Calculated properties

| Crystal | System | Method | Remark | Result |
|---|---|---|---|---|
| amorphous SiO₂ slab bearing 4.1 OH per square nanometer of surface | band of the symmetric C-H stretch of CH3 bonded to O (3 modes per cell) at the reacting site after the step O-H* + Si(nPr)(OMe)3 → O-Si(OMe)3* + C3H8, cell area 1.5 nm² | rev-vdW-DF2 | such values missed their lab check in r2SCAN+rVV10; one small patch, and a learned potential made the glass; the product may have lower forms | intensity-weighted band center in the harmonic approximation 2928 cm-1 |
| NH₂/NH-terminated β-Si₃N₄(0001) (6.0 NH₂ nm⁻², 6.0 NH nm⁻²) | band of the skeletal bend at Si bonded to C, N and two O (mixed with the skeletal bend at C bonded to two C and Si; skeletal bend at CH bonded to two C; the 2nd highest in wavenumber of 3 such; one mode per cell) at the reacting site after the step N-H* + SiPh(OMe)3 → N-SiPh(OMe)2* + MeOH, cell area 1.5 nm² | DFT (PBEsol) | such values missed their lab check in r2SCAN+rVV10; the product may have lower forms; less sure, as it couples to atoms that were held | harmonic frequency 476 cm-1 |